[r²SCAN+rVV10] Cl-terminated Si(100)-(2×1) (one Cl per dimer atom), etch step (*Si)2(*SiCl)Si• + CH3F(g) → (*Si)2(*SiCl)SiF + CH3(g) (the dangling bond taking F from CH3F), cell area 1.18 nm² (remark: this method missed its lab check on barriers; semilocal DFT tends to lower or remove radicals' barriers): forward barrier from the adsorbed state = 0.51 eV, TS energy relative to isolated reactants = 0.31 eV, Ea,rev (from adsorbed products) = 1.39 eV, effective barrier (largest energy rise from an earlier to a later state along the pathway, including desorption) = 0.51 eV